Computed values

fluorite-type CoSi2 (Fm-3m), Ge migration by the vacancy mechanism, path: the lowest for long-range travel, on Si's site, paired with a vacancy of Si by RPBE (remark: a rival form or path lies close; not checked against measurements) => migration volume (positive if pressure raises the barrier) 2.3 Å³, slope of the migration barrier with tensile biaxial strain in the (001) plane (minimum over orientations) -111 meV/%, slope of the migration barrier with tensile biaxial strain in the (001) plane (maximum over orientations) 44 meV/%, slope of the migration barrier with tensile strain under uniaxial stress along [100] (minimum over orientations) -44 meV/%, slope of the migration barrier with tensile strain under uniaxial stress along [100] (maximum over orientations) 51 meV/%
Cl–H bond cleavage in adsorbed HCl on Ru(0001), leaving Cl* and H* by r2SCAN+rVV10//rev-vdW-DF2 (remark: not checked against measurements) => reaction energy (each species adsorbed separately) -2.18 eV
elementary step 1,3-cyclohexadiene* → cyclo[CH₂CHCHCHCHCH]* + H* over Ir(111), chd: 1,3-cyclohexadiene by harmonic transition-state theory on r2SCAN+rVV10//rev-vdW-DF2 (remark: the same calculation in rev-vdW-DF2 missed its lab check on barriers) => log10 of the forward rate constant in s⁻¹ (200 °C) 9.6, log10 of the forward rate constant in s⁻¹ (300 °C) 10.2, log10 of the forward rate constant in s⁻¹ (400 °C) 10.6, log10 of the backward rate constant in s⁻¹ (300 °C, per site at unit coverages) 3.8, log10 of the reaction probability per collision from the gas (300 °C) 0.0
LuHCl (R-3m), r²SCAN geometry by HSE (remark: without dispersion, so weakly bound layers or chains may lie too far apart) => ballistic conductance per area (across the (0001) plane) 0.0181 ×10¹⁵ S/m², ballistic conductance per area (across the (10-10) plane) 0.102 ×10¹⁵ S/m², ballistic conductance per area (across the (11-20) plane) 0.102 ×10¹⁵ S/m², ballistic conductance per area (across the (10-11) plane) 0.101 ×10¹⁵ S/m²
amorphous In-Zn-O with In:Zn = 1:1, Zn atom (neighbours O at 1.93, 1.95 and 1.97 Å; nearest metal Zn at 2.74 Å; 1.89 Å from the defect) at an O vacancy (charge +1; the missing O was bonded to 1 In and 2 Zn; nearest metals Zn at 1.7 Å, Zn at 1.9 Å, In at 2.1 Å, Zn at 3.4 Å and Zn at 3.5 Å) by LAK on r2SCAN geometries (remark: not checked against measurements; a learned potential made the glass; the isotropic part lacks core polarization; this form is never the stable one in HSE06) => isotropic ⁶⁷Zn hyperfine coupling 100 MHz, principal ⁶⁷Zn hyperfine value (smallest in size) 92.0 MHz, principal ⁶⁷Zn hyperfine value (middle in size) 93.0 MHz, principal ⁶⁷Zn hyperfine value (largest in size) 115 MHz
amorphous InGaZnO4 (cooled at 3 K/ps), O atom (bonded to 2 In, 1 Ga and 1 Zn; 3.45 Å from the defect) at an O vacancy holding one H (charge +1; as H on metal; the missing O was bonded to 1 Ga and 3 Zn; nearest metals Ga at 1.8 Å, Zn at 1.9 Å, Zn at 2.9 Å, Zn at 3.1 Å and Ga at 3.3 Å) by r²SCAN (remark: such values missed their lab check; a learned potential made the glass; includes a lasting rearrangement of the glass; the sign means little, as η is near 1) => quadrupole coupling C_Q of ¹⁷O 2.23 MHz, field-gradient asymmetry η 0.94
hydrogen-free silicon oxycarbide glass with 9 atomic percent carbon (simulated as Si₄₂C₁₀O₆₄), one Kr atom, static geometry at the minimum-energy site of one simulation cell, centre 3.49 Å from the closest atom of the guest-free glass, closest contact Kr···O = 3.49 Å by r2SCAN+rVV10 (remark: the glass is a bond-switching model) => Bader charge of Kr 0.01 e, largest displacement of an atom of the glass 0.01 Å, strain energy of the glass 0.00 eV
a-SiCN:H with 21 at.% H (modeled as Si₄₆N₃₂C₂₆H₂₈), reaction Si-H + NH3 → Si-NH2 + H2 of one molecule with one Si-H bond, one representative site: d(Si–H) = 1.48 Å, attacked Si neighbors 1 H + 1 N + 2 C, leaving H neighbors 1 Si by transition-state theory on r2SCAN+rVV10 (remark: not checked against measurements; the glass is a bond-switching model; no tunnelling or back reaction) => log10 of the prefactor in s⁻¹ (including the zero-point term, 25 °C) 13.6, log10 of the prefactor in s⁻¹ (including the zero-point term, 400 °C) 12.4, log10 of the prefactor in s⁻¹ (including the zero-point term, 900 °C) 12.1